DFT results

Ba2WGaO6 (space group Fm-3m) | PET-MAD-S 1.6 (machine-learned potential) | atomic volume: 12.9 Å³ per atom
zinc tin antimonide (ZnSnSb2) (space group I-42d), biaxial ε∥ = -2%, (110) plane | DFT-r2SCAN | atomic volume: 30.7 Å³ per atom
PbTl2Se2O8 (space group R-3m) | DFT-PBEsol | atomic volume: 16.2 Å³ per atom
Cs2BaClI3 (space group Immm) | DFT-PBEsol | atomic volume: 53.7 Å³ per atom
Ga2Si2O7 (space group C2/m), -3.6% [001] uniaxial strain | PET-OMat-S (machine-learned potential) | atomic volume: 10.6 Å³ per atom
stannite-type Cu2ZnSiTe4 | B3LYP | atomic volume: 28.4 Å³ per atom
C2H8IN (space group C2/m) | rVV10 | atomic volume: 11.1 Å³ per atom
MgLa2FeO6 (space group R-3) | DFT-r2SCAN | atomic volume: 11.5 Å³ per atom